Calculations on Mn₃Co₄Al in Im3̄m with r²SCAN yield an average volume per atom of 11 Å3/atom. Calculations on the ScPtSb(110)/CuInS₂(110) heterointerface with r²SCAN+rVV10 with HSE06 band edges yield a VBO (ScPtSb relative to CuInS₂) of 0.987 eV and a CBO (ScPtSb relative to CuInS₂) of 0.576 eV. Calculations on NdPO₄(001) deposited on AgGaTe₂(101) with r²SCAN+rVV10 yield a work of separation of 0.389 J/m2, a shortest interatomic distance across the interface of 1.99 angstrom and a potential step due to the interface dipole of -0.0567 eV. With r²SCAN+rVV10, we obtain for ScSe(100) deposited on ScAs(100) a work of separation of 1.73 J/m2, a shortest interatomic distance across the interface of 2.67 angstrom and a contact potential difference Φ(ScSe) − Φ(ScAs) of -1.36 eV. Calculations on Al0.375Ga0.625As/GaAs on GaAs0.8125Sb0.1875(001) with HSE06 + spin-orbit coupling yield a CBO (GaAs relative to Al₀.₃₇₅Ga₀.₆₂₅As) of -0.299 eV, a VBO (Al₀.₃₇₅Ga₀.₆₂₅As relative to GaAs) of -0.223 eV, a calculated band gap Eg of Al₀.₃₇₅Ga₀.₆₂₅As of 1.61 eV and a calculated band gap Eg of GaAs of 1.08 eV. Calculations on δ-NbN(100) deposited on KNbO₃(010) with r²SCAN+rVV10 yield a shortest interatomic distance across the interface of 1.98 angstrom and a potential step due to the interface dipole of -1.05 eV. With r²SCAN+rVV10, we obtain for Pnma Ru2Si(010) on P-3m1 Sb2Te(0001) a work of separation of 1.74 J/m2, a shortest interatomic distance across the interface of 2.55 angstrom and a contact potential difference Φ(Ru₂Si) − Φ(Sb₂Te) of 0.531 eV. Calculations on K on AlGaAs₂(110) with r²SCAN with HSE06 band edges (remark: this method failed a lab check: a barrier's change between two contacts on one III–V crystal; this method failed a lab check: a barrier's change between two nitrides or other such compounds on Si or Ge) yield an n-type SBH of 0.780 eV and a p-type SBH of 0.959 eV. Calculations on Sn(100) deposited on IrO₂(100) with r²SCAN+rVV10 yield a work of separation of 2.22 J/m2, a shortest interatomic distance across the interface of 2.07 angstrom and a contact potential difference Φ(Sn) − Φ(IrO₂) of -2.04 eV. Calculations on Pnma Ru2Si(001) on Fm-3m Ir(110) with r²SCAN+rVV10 yield a work of separation of 6.02 J/m2, a shortest interatomic distance across the interface of 2.43 angstrom and a contact potential difference Φ(Ru₂Si) − Φ(Ir) of -0.389 eV. Calculations on Pt₃Ru on an a-ZrO₂ substrate with r²SCAN (remark: a learned potential made the glass; this method failed a lab check: effective work function on HfO₂) yield an effective work function (EWF) of 4.91 eV. With r²SCAN+rVV10 with HSE06 band edges, we obtain for CoSi₂(111) on hexagonal GaN(0001)A (remark: this method failed a lab check: a barrier's change between two metals on one substrate) an n-type SBH of 0.938 eV and a p-type SBH of 2.26 eV. Calculations on amorphous Al0.8Zr0.2O1.6 on GaN with dielectric-dependent PBE0 (remark: a learned potential made the glass) yield a calculated dielectric film band gap (Eg) of 6.92 eV. Calculations on TiW4 in C2/m with r²SCAN yield a bulk modulus K of 269 GPa. Calculations on Cmcm CaAg(010) on Ibam Ba2ZnAs2(010) with r²SCAN+rVV10 yield a shortest interatomic distance across the interface of 3.11 angstrom and a potential step due to the interface dipole of 0.795 eV. With r²SCAN+rVV10, we obtain for double-layer CuSe₂Cl (remark: this method failed a lab check: normal stiffness) an interlayer normal stiffness of 55.4 GPa/nm. With r²SCAN+rVV10, we obtain for the Ru(0001)–ZrO₂(101) (tetragonal zirconia structure) interface (remark: this method failed a lab check: a work of adhesion's change between two substrates) a work of separation of 1.72 J/m2, an adhesion energy Wad (capped at twice the metal's surface energy) of 1.72 J/m2 and a Young–Dupré contact angle of 118 degrees. Calculations on InGaAs₂(001) [zincblende (100)] deposited on monoclinic Ga₂O₃(100) with r²SCAN+rVV10 yield a work of separation of 0.648 J/m2, a shortest interatomic distance across the interface of 2.00 angstrom and a potential step due to the interface dipole of 0.263 eV. With r²SCAN+rVV10, we obtain for TaNi₃(001) deposited on hexagonal BN(0001) a shortest interatomic distance across the interface of 2.11 angstrom and a potential step due to the interface dipole of 1.23 eV. With r²SCAN, we obtain for Ru3Lu on amorphous HfO2 (remark: a learned potential made the glass) a Φm,vac (separated metal slab) of 3.22 eV and an unrelaxed work of adhesion of 3.14 J/m2. With r²SCAN+rVV10, we obtain for the Ni(001)–CaO(001) (rock salt type) interface (remark: this method failed a lab check: a work of adhesion's change between two substrates) a work of separation of 1.14 J/m2, an adhesion energy Wad (capped at twice the metal's surface energy) of 1.14 J/m2 and a Young–Dupré contact angle of 127 degrees. As measured, Ni on CaO has a work of adhesion of 0.697 J/m² (liquid metal, sessile drop). With r²SCAN+rVV10, we obtain for V₂O₅(001) deposited on Li₂CeN₂(0001) a work of separation of 1.27 J/m2, a shortest interatomic distance across the interface of 2.01 angstrom and a potential step due to the interface dipole of 4.57 eV. With r²SCAN+rVV10 with HSE06 band edges, we obtain for P63/mmc Hf(10-11) on P63/mmc InGaO3(10-10) (remark: this method failed a lab check: a barrier's change between two metals on one substrate) an n-type SBH of 0.0263 eV and a p-type SBH of 3.27 eV. With r²SCAN, we obtain for OsSn on an a-ZrO₂ substrate (remark: a learned potential made the glass; this method failed a lab check: effective work function on HfO₂) an effective work function (EWF) of 4.41 eV. With r²SCAN+rVV10 with HSE06 band edges, we obtain for the InSe(0001) (P6₃/mmc)/hexagonal MoS₂(0001) heterointerface a VBO (InSe relative to MoS₂) of 0.0194 eV and a CBO (InSe relative to MoS₂) of -0.305 eV. Calculations on I41/a CaWO4(101) on P63/mmc BN(0001) with r²SCAN+rVV10 yield a work of separation of 0.366 J/m2, a shortest interatomic distance across the interface of 2.67 angstrom and a potential step due to the interface dipole of 0.228 eV. Calculations on the KMnF₃(100)/Sr₂ZnN₂(001) heterointerface with r²SCAN+rVV10 with HSE06 band edges yield a VBO (KMnF₃ relative to Sr₂ZnN₂) of -1.35 eV and a CBO (KMnF₃ relative to Sr₂ZnN₂) of 2.11 eV. Calculations on Al(100) deposited on Ta₅B₆(010) with r²SCAN+rVV10 yield a shortest interatomic distance across the interface of 2.08 angstrom. Calculations on CaO(100) deposited on SnSe(010) (Cmcm) with r²SCAN+rVV10 yield a work of separation of 0.474 J/m2, a shortest interatomic distance across the interface of 2.18 angstrom and a potential step due to the interface dipole of -1.30 eV. Calculations on GdGaO₃(001) deposited on CaMg₂Bi₂(101̄1) with r²SCAN+rVV10 yield a work of separation of 1.03 J/m2, a shortest interatomic distance across the interface of 1.95 angstrom and a potential step due to the interface dipole of -0.895 eV. With r²SCAN+rVV10 with HSE06 band edges, we obtain for the MgSiN₂(010)/CaGe₂O₅(101̄) heterointerface a VBO (MgSiN₂ relative to CaGe₂O₅) of 1.36 eV and a CBO (MgSiN₂ relative to CaGe₂O₅) of 2.28 eV. With r²SCAN+rVV10 with HSE06 band edges, we obtain for P63/mmc BaAgSb(10-10) on R-3m NaHoS2(0001) (remark: 4f levels left out) a VBO (BaAgSb relative to NaHoS₂) of 2.03 eV and a CBO (BaAgSb relative to NaHoS₂) of -0.725 eV.